crystal; system; theory; remark; mean nearest-neighbor distance of Zn [Å]; displacement of Zn from the lattice site [Å]; mean nearest-neighbor distance of the replaced atom in the undoped host [Å]
Si (Fd-3m) with Zn on 1.56% of the Si sites (7.7×10²⁰ cm⁻³); periodic array of neutral dopants, at the undoped r2SCAN lattice, site symmetry -43m; r2SCAN; not checked against measurements; 2.375; 0.00; 2.357
F-43m AlAs host with zinc incorporated at 1.56% of the aluminum lattice positions (3.4×10²⁰ cm⁻³); ordered array of charge-neutral dopants, undoped r2SCAN cell parameters, dopant point group -43m; r2SCAN; not checked against measurements; 2.456; 0.00; 2.459